Simulation summary

LiSr2AuO4 (P4/mmm) by vdW-DF-C09 -> theoretical smallest direct gap 1.113 eV
SrCaMg4O6 (C2/m) by HSE -> theoretical smallest direct gap 4.984 eV